Calculated properties

Compound  Symmetry  System  measured  Theory  Remark  Result
Cd1 Hg5 Te6  P31m, No. 157  -  -  r2SCAN  -  bulk modulus 40 GPa
As1 Au1 Ca1  P31m, No. 157  S atom occupying an As lattice site (next to 3 Au and 6 Ca), substitution level 1/9  -  HSE06  -  computed widest gap near the Fermi level 0.431 eV; computed gap between filled and empty levels 0.000 eV
trinickel phosphide  Cmcm, No. 63  (001)-oriented surface, film 13.1 angstroms in thickness  -  r2SCAN  -  surface energy 2.13 J/m2
rock-salt SnSe  Fm-3m  (001) surface, 14.9 Å film  bulk SnSe (Pnma): band gap = 0.9 eV (indirect)  LDA  doubtful: the gap is so narrow that the bands may be crossed or inverted  computed band gap 0.02 eV
Ba1 Hf1 Se3  Cmcm, No. 63  (001)-oriented surface, film 7.8 angstroms in thickness  -  PET-MAD-S 1.6 (machine-learned potential)  -  surface energy 0.49 J/m2
Al5 Cu1 Ni6  Immm, No. 71  -  -  MACE-MPA-0 (machine-learned potential)  -  energy of formation -0.58 eV/atom
Al2 Mo4 W1  R3m, No. 160  -  -  LDA  doubtful: it includes the strain energy of another functional's geometry  energy of mixing from Al2W5 and Al2Mo5 in the R-3m structure -18.19 meV/atom
As1 P3 Rh4 Ti4  P-43m, No. 215  -  -  TPSS  -  energy of formation -0.87 eV/atom
Co4 Ni1 S8 V1  R3m, No. 160  -  -  BEEF-vdW  -  density of states within about 0.4 eV of the Fermi level 0.464 states/eV per atom; spin polarisation near the Fermi level -8.87 %; largest spin moment on one atom 1.175 μB
As1 Bi1 Sr1  Cmcm, No. 63  (001)-oriented surface, film 6.5 angstroms in thickness  -  r2SCAN  -  mean distance to the nearest neighbour 2.924 Å; distance between the film's outermost nuclei 4.537 Å; shortest distance between two atoms 2.408 Å
Fe3 O8 V1 Zn2  R-3m, No. 166  -  -  BEEF-vdW  doubtful  density of states within about 0.4 eV of the Fermi level 0.477 states/eV per atom; spin polarisation near the Fermi level -78.42 %; largest spin moment on one atom 3.856 μB
Al3 Ga2 P5  I-4m2, No. 119  S atom occupying a P lattice site (site 1 of 3), substitution level 1/25  -  optB88-vdW  doubtful: it includes the strain energy of another functional's geometry  substitution energy -0.03 eV
Au2 N1 Sr4  I4/mmm, No. 139  -  -  BEEF-vdW  -  density of states within about 0.2 eV of the Fermi level 0.464 states/eV per atom
Cu5 Rh1  Cmmm, No. 65  neutral Rh-on-Cu antisite (site 3 of 3), 36-atom host supercell, Cu-rich regime  -  PBEsol  -  defect formation energy 0.16 eV
Ca2 Mg1 O8 V2  R-3m, No. 166  -  -  revTPSS  -  median energy of the optical transitions 7.240 eV
gamma-tungsten trioxide  -  -  band gap = 2.75 eV (crystalline)  M05  -  computed widest gap near the Fermi level 4.267 eV; computed gap between filled and empty levels 4.267 eV